Within r²SCAN, CaMgAlPN4 in Pc, monoclinic is found to have a modulus of rigidity (G) of 76 GPa and a Young's modulus of 196 GPa.
Within r2SCAN+rVV10, Hf3SiO8 in P-43m, cubic is found to have a modulus of rigidity (G) of 103 GPa and a Young's modulus of 272 GPa.
Within r2SCAN+rVV10, Cs3Al11O18 in P21/m, monoclinic is found to have a modulus of rigidity (G) of 37 GPa and a Young's modulus of 98 GPa.
Sc35Al12N25 in C2/m, monoclinic was studied in r²SCAN, where its modulus of rigidity (G) equals 106 GPa and its Young's modulus equals 255 GPa.
Ga2ZrO5 in Cmcm, orthorhombic was studied in r²SCAN, where its modulus of rigidity (G) equals 63 GPa and its Young's modulus equals 167 GPa.
Within r2SCAN+rVV10, CsCdAs in P4/nmm is found to have a modulus of rigidity (G) of 16 GPa and a Young's modulus of 39 GPa.
CaTi4O8 in P-1 was studied in r2SCAN+U+rVV10, where its modulus of rigidity (G) equals 53 GPa and its Young's modulus equals 134 GPa.
RbBaCaTeO5F in P4/nmm, tetragonal was studied in r²SCAN, where its modulus of rigidity (G) equals 56 GPa and its Young's modulus equals 141 GPa.
1T-Ta2CS2 was studied in r2SCAN+rVV10, where its modulus of rigidity (G) equals 52 GPa and its Young's modulus equals 127 GPa.
Within r²SCAN, Ti2Si in Pnma, orthorhombic is found to have a modulus of rigidity (G) of 75 GPa and a Young's modulus of 190 GPa.
Within r²SCAN, Cs2BeTi3O8 in P21, monoclinic is found to have a modulus of rigidity (G) of 20 GPa and a Young's modulus of 50 GPa.
Within r2SCAN+rVV10, Cs2KCa2F7 in I4/mmm is found to have a modulus of rigidity (G) of 20 GPa and a Young's modulus of 52 GPa.
Within r²SCAN, NaLa(O2)2 in Pc is found to have a modulus of rigidity (G) of 41 GPa and a Young's modulus of 107 GPa.
LiLa2SbO6 in P21/c, monoclinic was studied in r²SCAN, where its modulus of rigidity (G) equals 58 GPa and its Young's modulus equals 145 GPa.
CuMn14S14At in I-4 was studied in r2SCAN+U, where its modulus of rigidity (G) equals 17 GPa and its Young's modulus equals 47 GPa.
In4Ga2SbAs5 in Pmm2, orthorhombic was studied in r²SCAN, where its modulus of rigidity (G) equals 32 GPa and its Young's modulus equals 81 GPa.